Simulation summary

At the r2SCAN level, Hf5MoCo4 (space group P4/mmm) (+4.5% shear strain between [100] and [001]) shows a net magnetic moment of 0.34 μB/atom.